Simulation summary

We ran optB88-vdW on Mo1 O8 Ta2 (space group Cmm2) (at 15 GPa) and found that its mean electron effective mass is 0.55 electron masses.
When Fe1 Pb1 Ti1 (space group P6₃/mmc) is calculated with GGA-PBEsol (remark: not the ground state), the density is 10.66 g/cm³, the mean distance to the nearest neighbour is 2.652 Å, the lattice constant a is 4.498 Å, the lattice constant c is 5.527 Å and the mean distance from the Pb site to its 11 nearest neighbours is 2.815 Å.
When F6 N1 Pd1 S2 (space group Cmmm) is calculated with SOGGA, the density of states within about 0.2 eV of the Fermi level is 0.387 states/eV per atom.
We ran LDA on Nb2GaC MAX phase (space group P63/mmc) (-1% uniaxial strain along [0001]) and found that its density of states within about 0.2 eV of the Fermi level is 0.439 states/eV per atom.
When Al1 Fe14 Mn1 (space group Cmmm) (+1.5% uniaxial strain along [001]) is calculated with optPBE-vdW, the calculated band gap is 0.00 eV.
When Ca1 Se2 (space group C2/c) is calculated with r²SCAN, the formation energy is -1.44 eV per atom.
When C3 N1 Ti6 (space group C2) is calculated with PET-OMAD-S (machine-learned potential), the formation energy is -1.07 eV per atom.
We ran r²SCAN on IrIn2BiO8 (space group Cmmm) (+1.6% biaxial strain in the (001) plane) and found that its lattice constant a is 6.854 Å, its lattice constant b is 7.038 Å, its lattice constant c is 6.493 Å, its density is 8.046 g/cm³, its mean distance to the nearest neighbour is 2.027 Å and its shortest distance from In to its first shell of neighbours is 2.123 Å.
We ran HSE06 on AuTaBr6 (space group R-3) (at 8 GPa) and found that its calculated smallest direct gap is 1.530 eV.
When Fe3CoPtNi7 (space group Pmmm) is calculated with GGA-PBEsol, the density of states within about 0.4 eV of the Fermi level is 0.850 states/eV per atom, the spin polarisation near the Fermi level is -55.31 %, the shear modulus (Hill average) is 113.1 GPa, the Young's modulus (Hill average) is 291.0 GPa, the largest spin moment on one atom is 2.891 μB and the Poisson's ratio (Hill average) is 0.286.
We ran PET-OMat-S (machine-learned potential) on Bi2 Hg1 Sn1 (space group Fm3̄m) and found that its volume is 29.3 Å³ per atom.
When B2 NiMn (+2% uniaxial strain along [001], other dimensions held) is calculated with PBEsol+SOC, the net magnetic moment is 2.16 μB per atom.
When Gd2 S2 Te1 (space group I4/mmm) is calculated with PET-OMat-S (machine-learned potential), the formation energy is -1.65 eV per atom.
When Cr1 Ir6 W1 (space group P4/mmm) is calculated with r²SCAN, the volume is 14.3 Å³ per atom.
We ran GGA-PBEsol on Co1 Ga1 Te8 V3 (space group R3m) and found that its formation energy is -0.28 eV per atom.
When Al3 Cu3 Nb1 Ni3 Ti2 (space group Imm2) (at 20 GPa) is calculated with HSE06, the volume is 11.9 Å³ per atom.
We ran v2-sregTM on AgNi2VS4 (space group P-42m) (+1% biaxial strain in the (001) plane) and found that its spin polarisation near the Fermi level is -82.11 % and its largest spin moment on one atom is 0.637 μB.
When As4 Ca3 Cu2 Mg2 (space group P3̄m1) is calculated with HSE06, the calculated smallest direct gap is 1.476 eV and the median energy of the optical transitions is 4.171 eV.
We ran GGA-PBEsol on Ge1 Mg4 O5 (space group I4/mmm) and found that its refractive index at 589 nm is 2.203, its extinction coefficient at 589 nm is 0.480, its refractive index at 193 nm is 2.077 and its extinction coefficient at 193 nm is 1.053.
When Au3 Pd1 Sr4 (space group Pmm2) is calculated with MACE-MPA-0 (machine-learned potential) (remark: without LO-TO splitting), the highest zone-center phonon frequency is 117 cm⁻¹.
When C4H20Cl6Ir2O6 (space group P-1) (at 2 GPa) is calculated with r2SCAN+D3(BJ), the volume is 10.0 Å³ per atom.
We ran HSE06 on Ca1 I6 K2 Pb1 (space group Fm3̄m) and found that its density is 3.685 g/cm³, its mean distance to the nearest neighbour is 3.363 Å, its lattice constant a is 12.51 Å and its mean distance from the I site to its 2 nearest neighbours is 3.128 Å.
When Al6 Ni1 Pt5 (space group Cmmm) is calculated with PET-OMat-S (machine-learned potential), the volume is 14.4 Å³ per atom.
Measurements on unstrained Ba3 O8 V2 (rhombohedral, R-3m) find an optical gap of 4.0 eV (fundamental absorption boundary, optical absorption). When Ba3 O8 V2 (space group R3̄m) (-2% biaxial strain in the (0001) plane) is calculated with evGW@r2SCAN, the calculated smallest direct gap is 7.411 eV.
When Cd2PtSSe2 (space group P-3m1) is calculated with GGA-PBEsol, the density of states within about 0.2 eV of the Fermi level is 0.308 states/eV per atom.
We ran HSE12s on Co1 Fe2 Ge8 Ni1 (space group Immm) (-0.8% biaxial strain in the (010) plane) and found that its net magnetic moment is 0.22 μB per atom.
As measured, unstrained In1 Pt1 U1 (Fe2P type, P-62m) has a saturation moment per atom of 0.0833 μB (polycrystal, 4.2 K, spontaneous moment). When In1 Pt1 U1 (space group P6̄2m) (+4.5% biaxial strain in the (10-10) plane, other dimensions held) is calculated with r²SCAN, the net magnetic moment is 0.88 μB per atom.
We ran GGA-PBEsol on Ag3 Au1 Ti3 (space group Cmcm) (Cmcm order with 56% unlike pairs) and found that its volume is 16.4 Å³ per atom.
We ran LDA on N1 Ta1 Ti1 (space group P4/nmm) and found that its density of states within about 0.2 eV of the Fermi level is 0.938 states/eV per atom.
When Ag1 Ga1 Hg2 Te4 (space group I4̄2m) is calculated with revPBE0, the calculated smallest direct gap is 1.175 eV.
When Cr2 N4 Nb1 W4 Zr1 (space group I4mm) is calculated with GGA-PBEsol, the calculated band gap is 0.00 eV.
We ran MN15-L on C2 Hf1 Ti2 (space group P3m1) (at 2.5 GPa) and found that its density of states within about 0.2 eV of the Fermi level is 0.316 states/eV per atom.